DFT results

With r²SCAN+rVV10, we obtain for C19H25NO8 in P1 an elastic shear modulus of 5.8 GPa, an elastic modulus of 14.9 GPa, a Poisson coefficient of 0.29, a volumetric mass density of 1.39 g/cm^3, a B of 10.7 GPa and a Ranganathan–Ostoja-Starzewski anisotropy index of 3.7.
Calculations on CrF3 in P4/mbm with r²SCAN+U yield an elastic shear modulus of 54.8 GPa, an elastic modulus of 133 GPa, a Poisson coefficient of 0.21, a volumetric mass density of 3.45 g/cm^3, a B of 73.2 GPa and a Ranganathan–Ostoja-Starzewski anisotropy index of 3.7. In experiments on CrF3 (R-3c), the density is 3.78 g/cm³ and the bulk modulus is 29.2 GPa.
Calculations on Al8PtY2 in P4/mmm with r²SCAN yield an elastic shear modulus of 69.4 GPa, an elastic modulus of 167 GPa, a Poisson coefficient of 0.20, a volumetric mass density of 4.78 g/cm^3, a B of 93.6 GPa and a Ranganathan–Ostoja-Starzewski anisotropy index of 0.08.
With r²SCAN, we obtain for Ca2Cu4Ga3Mg in P-4m2 an elastic shear modulus of 23.0 GPa, an elastic modulus of 62.2 GPa, a Poisson coefficient of 0.35, a volumetric mass density of 5.22 g/cm^3, a B of 71.1 GPa and a Ranganathan–Ostoja-Starzewski anisotropy index of 0.22.
Calculations on Fe4MnSi2V in R-3m with r²SCAN yield an elastic shear modulus of 140 GPa, an elastic modulus of 351 GPa, a Poisson coefficient of 0.26, a volumetric mass density of 7.40 g/cm^3, a B of 243 GPa and a Ranganathan–Ostoja-Starzewski anisotropy index of 0.32.
Calculations on O6RhSr2Te in C2/m with r²SCAN yield an elastic shear modulus of 49.9 GPa, an elastic modulus of 132 GPa, a Poisson coefficient of 0.32, a volumetric mass density of 6.04 g/cm^3, a B of 116 GPa and a Ranganathan–Ostoja-Starzewski anisotropy index of 2.0.
With r²SCAN, we obtain for AgCa5Ga4 in P4/mmm an elastic shear modulus of 27.4 GPa, an elastic modulus of 67.5 GPa, a Poisson coefficient of 0.23, a volumetric mass density of 3.99 g/cm^3, a B of 42.0 GPa and a Ranganathan–Ostoja-Starzewski anisotropy index of 1.1.
With r²SCAN, we obtain for Ni4Y3Zn2 in C2/m an elastic shear modulus of 34.1 GPa, an elastic modulus of 91.8 GPa, a Poisson coefficient of 0.35, a volumetric mass density of 6.68 g/cm^3, a B of 99.0 GPa and a Ranganathan–Ostoja-Starzewski anisotropy index of 0.71.